Simulation summary

r²SCAN run on amorphous ternary oxide containing indium and gallium in a mole ratio of 2 to 1, H atom (of a hydroxyl; nearest O at 1.006 and 1.57 Å; its O has In at 2.09 Å (which has 7 O), In at 2.19 Å (6 O), In at 2.36 Å (6 O)) at interstitial H (charge +1; as a hydroxyl; nearest metals In at 2.3 Å, In at 2.5 Å, In at 2.8 Å, In at 2.8 Å and In at 2.8 Å) (remark: such values missed their lab check, which had only other elements; a learned potential made the glass) finished: quadrupole coupling C_Q of ²H = 0.174 MHz, field-gradient asymmetry η = 0.06
RPBE//r2SCAN+rVV10 run on diamond(111), with one H on each top C atom, etch step (*C)3CH + H2O(g) → (*C)2CH(OH) + *CH (H2O breaking the C-C back bond), 0.88 nm² cell (remark: not checked against measurements) finished: adsorption energy before reaction (negative if bound) = 0.03 eV, reaction energy (from the separated reactants to the product) = 6.00 eV, reaction energy (from the separated reactants to the product, at the best site found) = 5.91 eV
HSE06 (relaxed in HSE06) run on H at an O vacancy site in amorphous In Sb oxide with In and Sb in the atomic ratio 5:1, 6 sampled electron trap sites, EF at the CBM (remark: a learned potential made the glass; not checked against measurements) finished: share of sites whose stable charge is +1 = 100 %
r2SCAN with semicore states run on amorphous indium gallium zinc oxide with an atomic ratio of In:Ga:Zn = 3:2:1, In atom (bonded to 5 O at 2.05 to 2.33 Å), quenched sample no. 5, free of defects (remark: such values missed their lab check, which had only other elements; a learned potential made the glass) finished: quadrupole coupling C_Q of ¹¹⁵In = -337 MHz